Calculated properties

With PBEsol, we obtain for the (100) surface plane of CrMnAl (space group I4mm, tetragonal) (d_slab = 4.2 Å) (remark: doubtful: the cell's symmetry or starting geometry may have kept it from a lower structure) a surface formation energy of 2.95 J m-2.
In experiments on HfSi2 (Cmcm), the work function is 4.51 eV (298 K). With HSE06, we obtain for the (11-20) surface plane of HfSi2 (space group P6222, hexagonal) (d_slab = 10.6 Å) a work function φ of 3.37 eV.
Calculations on a slab cut parallel to the (100) plane of BaPdSn3 (thickness ≈ 10 Å, Ni substituted for the outermost Pd) with r2SCAN yield a work function φ of 3.75 eV.
Calculations on the (010) surface plane of Ru2CoNiGe4 (space group Cm, monoclinic) (d_slab = 7.5 Å) with r2SCAN yield a calculated band gap of 0.00 eV.
With HSE06, we obtain for MgTi4InN2 (space group P-6m2) a DOS within ~0.2 eV of EF of 0.408 states/eV per atom.
Calculations on LaNiGeN (space group P4/nmm) with r2SCAN+rVV10 yield a mean atomic volume of 15.9 Å^3/atom.
With HSE06, we obtain for neutral Cu at an interstitial site (Cu_i) in GaBAs2 (space group Fmm2, orthorhombic) (32-atom cell, chemical potentials of the pure elements) (remark: doubtful: it includes the strain energy of another functional's geometry) an E_f of 2.64 eV.
Calculations on In3ScO6 (space group R-3, rhombohedral) with HSE06 yield a mean atomic volume of 12.8 Å^3/atom.